Within hybrid DFT (HSE06), Sr on Zr's site next to Ta on Zr's site in monoclinic ZrO2 in P21/c (charge -2, spin 1/2, about C1 symmetry, nucleus: Sr with 7 O at 2.29 to 2.48 Å, part of the defect, 3.36 Å from the atom with the most spin) (remark: the isotropic part lacks core polarization) is found to have an isotropic HFC of ⁸⁷Sr of -0.08 MHz and a ⁸⁷Sr anisotropic hyperfine coupling b (A∥ = a + 2b) of -0.12 MHz.
Within RPBE//rev-vdW-DF2, the reaction AlH(CH3)2* → Al(CH3)2* + H* on Al-terminated NiAl(100) is found to have an energy barrier for the surface reaction from the adsorbed initial state of 0.42 eV and an energy of the activated complex relative to the reactant in the gas phase of -1.05 eV.
A Ge atom (bonded to 2 Si at 2.38 to 2.40 Å and 2 Ge at 2.42 to 2.45 Å; 3.8 Å from the defect's centre; 2.1 Å into the Si0.5Ge0.5 from the interface) at a Ge vacancy (charge -1; spin moment 1 μB; 4.9 Å into the Si0.5Ge0.5 from the interface) in a stack of pseudomorphic Si0.5Ge0.5 on Si(001) was studied in HSE06 ΔSCF (remark: atoms' shifts narrowly missed their lab check; one small model of the interface; the mean of any spin-split line), where its ΔE_B(Ge 2p) with respect to the mean E_B inside the Si0.5Ge0.5 without the defect equals -0.30 eV.
A Ga atom (bonded to 5 O at 1.85 to 2.05 Å) in amorphous In-Ga oxide (In:Ga = 1:2) (defect-free, quenched sample 3) was studied in LAK on r²SCAN geometries (remark: such values missed their lab check; a learned potential made the glass), where its ⁷¹Ga C_Q equals 26.2 MHz.
Within hybrid DFT (HSE06), interstitial H near the interface of Al2O3 on cation-terminated In0.5Ga0.5As(001) (4.4 Å into the amorphous Al2O3 from interface 1, the upper cation-terminated (001) face of In0.5Ga0.5As against Al2O3, bonded to 1 O at charge +1, bonded to 1 Al at charge -1) (remark: one site in one model; one charge is only metastable; not converged with the cell's size; its depth differs with its charge; this method missed its lab check; includes rebonding) is found to have a ΔQ (+1/0) of 10.1 amu^½ Å.
Within DFT (LDA), Al0.75Sc0.25N (wurtzite), O content 6.25% of anion sites, compensating cation vacancies 2.08% of cation sites (film orientation (0001), biaxial strain +1%, one Al35Sc12N45O3 SQS, switching path: uniform, via layered hexagonal) (remark: the same calculation in r2SCAN+rVV10 missed its lab check; real films switch at far lower fields) is found to have an intrinsic coercive field from max. dE/dP along the path, forward switching of 20.2 MV/cm and an intrinsic coercive field from the maximum slope of the switching path, backward of 18.8 MV/cm.
Within PBEsol ΔSCF on r²SCAN geometries, C on B's site next to a vacancy of N in h-BN in P63/mmc (at the measured lattice, charge 0, atom: B with 2 N at 1.46 to 1.53 Å and 1 B at 1.99 Å, 1.3 Å from the defect) (remark: such values missed their lab check, which had only other elements) is found to have a B 1s core-electron binding energy shift (ΔCEBE) relative to the pristine lattice of -0.30 eV.
Tc on Ga's site in β-Ga2O3 in C2/m (charge +1, spin 3/2, on the Ga site with 6 O at a mean 2.00 Å, about Cs symmetry, nucleus: Ga with 6 O at 1.92 to 2.13 Å, 3.1 Å from the atom with the most spin, mean of 2 alike) was studied in hybrid DFT (HSE06), where its C_Q(⁶⁹Ga) equals 11.6 MHz, its asymmetry of the EFG tensor equals 0.44, its Voronoi spin population of the atom equals 0.008 electrons, its spin-up minus spin-down s occupation in the atom's PAW sphere equals 0.006 electrons, its local p-channel spin population (PAW-sphere projection) equals 0.003 electrons and its d-projected spin magnetization within the atom's PAW sphere equals 0.001 electrons.
a short-circuited Ru(0001)/ZrO2(111)/Ru(0001) capacitor with a polar Pca2_1 film (6 cation planes thick, hcp Ru strained to fit the film, abrupt single-domain model, polarization counted from cubic fluorite, with 1 O added for each outermost cation at its top interface, polarized away from the top interface) was studied in RPBE on r²SCAN+rVV10 geometries (remark: not checked against measurements), where its top-interface n-type SBH change from its stoichiometric value equals 0.73 eV.
Within HSE06 on r²SCAN geometries, an O atom (bonded to 2 In and 2 Zn; 3.35 Å from the defect) at an O vacancy (charge +2; the missing O was bonded to 1 In, 1 Ga and 1 Zn; nearest metals Ga at 2.2 Å, In at 2.5 Å, Zn at 2.6 Å, In at 3.1 Å and Ga at 3.5 Å) in amorphous indium gallium zinc oxide with an atomic ratio of In:Ga:Zn = 3:2:1 (remark: such values missed their lab check; a learned potential made the glass; the sign means little, as η is near 1) is found to have a ¹⁷O C_Q of 3.17 MHz.
Within HSE06 band edges on the r²SCAN+rVV10 line-up, a short-circuited Ni(001)/PbZr0.5Ti0.5O3(001)/Ni(001) capacitor with a tetragonal P4mm film (16 cation planes thick, ending in (Zr,Ti)O2 below and PbO above, ordered alloy, fcc Ni strained to fit the film, single domain, polarized away from the top interface) (remark: this method missed its lab check; an interface reacted; carriers spilled into the film in r2SCAN+rVV10, so barriers and fields reflect a pinned band edge, not the interface) is found to have an n-type Schottky barrier with polarisation pointing away from the interface of 1.32 eV, a conduction-band offset from the electrode Fermi level (P toward the interface) of 0.04 eV, a hole injection barrier at the electrode from which the polarization points away of 2.22 eV and an E_F − E_V at the interface that the polarisation points towards of 3.50 eV.
Within RPBE on r²SCAN geometries, Ru impurity in orthorhombic Ni2Si (dinickel silicide) in Pnma (Δμ_i ≤ 0 and vacancy E_f ≥ 0 as the only bounds on the rich limits, no limits from other compounds) (remark: not checked against measurements) is found to have an equilibrium activation energy for diffusion by the interstitial mechanism, relative to its most stable site (Ni-rich limit) of 4.38 eV and an equilibrium activation energy for diffusion by the interstitial mechanism, relative to its most stable site (Si-rich limit) of 5.15 eV.